At the BEEF-vdW on rev-vdW-DF2 geometries level, an ordered monolayer of the thiol C6H5F9S (R-SH → RS* + ½ H2, R = 1H,1H,2H,2H-perfluorohexyl) on bare Cu(100) surface (areal density 2.63 nm⁻², 1-molecule supercell) (remark: not checked against measurements) shows a surface work function prior to functionalisation of 4.73 eV.
At the r2SCAN meta-GGA level, an In atom (with a share of the trapped electrons; neighbours O at 2.07, 2.20, 2.23, 2.35 and 2.40 Å; nearest metal Zn at 3.02 Å; 1.93 Å from the defect) at an O vacancy (charge 0; the missing O was bonded to 2 In, 1 Ga and 1 Zn; nearest metals Ga at 1.6 Å, In at 1.9 Å, Zn at 2.3 Å, In at 2.7 Å and Ga at 3.0 Å) in amorphous InGaZnO_x (In/Ga/Zn molar ratio 1/1/2) (remark: not checked against measurements; a learned potential made the glass; includes a lasting rearrangement of the glass; with the core hole its sign may differ) shows an initial-state In 1s core-level binding energy shift relative to the In average in the defect-free film of 0.26 eV and an initial-state In 1s core-level binding energy shift relative to the same atom in the defect-free structure of 0.38 eV.
At the r²SCAN+rVV10 level, enol-Hacac(ads) on pristine NiO(100) (molecularly adsorbed at 0.73 per nm²) (remark: not checked against measurements; no Hubbard U) shows an energy of adsorption, negative when adsorption is favorable of -1.27 eV.
At the r²SCAN on r²SCAN+rVV10 geometries level, a free-standing (101) slab of polar orthorhombic (Pca21) HfO2 with 8 cation layers (polar along c, each face carrying 3 H2O per 36 Å² cell, with 1 H⁺ fewer on the positive face and 1 more on the negative face) (remark: not checked against measurements; the bare film is only metastable) shows a H2O uptake energy per cell with respect to the clean slab (negative values favor uptake) of -10.218 eV.